Computed values

[HISS] In3Al3P5Sb [Cm, monoclinic]: electron effective mass m* = 0.21 m₀
[optPBE-vdW] AuZn2AlTe4 [I-42m, tetragonal]: electron effective mass m* = 0.05 m₀
[DFT (PBEsol)] BaNa2HfSe3S [Cm, monoclinic]: electron effective mass m* = 0.96 m₀
[DFT-LDA] AgAuCdSiS4 [I-4, tetragonal]: electron effective mass m* = 0.14 m₀
[DFT (r2SCAN)] Sr2AlVO6 [Fm-3m, cubic] (remark: doubtful): electron effective mass m* = 1.32 m₀
[DFT (r2SCAN)] K2TaSCl5 [I4mm, tetragonal] (remark: doubtful): electron effective mass m* = 1.50 m₀
[DFT (r2SCAN)] Cs2SrZn2S4 [C2/m, monoclinic]: electron effective mass m* = 0.31 m₀
[DFT (PBEsol)] CaAl2S4 [I422, tetragonal]: electron effective mass m* = 0.48 m₀
[DFT (r2SCAN)] AgHgPS4 [Pc, monoclinic]: electron effective mass m* = 0.31 m₀
[r²SCAN+D3(BJ)] LuCuOS [Cmme, orthorhombic]: electron effective mass m* = 0.60 m₀
[hybrid DFT (HSE06)] Sn5GeS2Se2Te2 [Cm, monoclinic]: electron effective mass m* = 0.12 m₀
[EV93] Mg6S2Te3Se [Cm, monoclinic]: electron effective mass m* = 0.28 m₀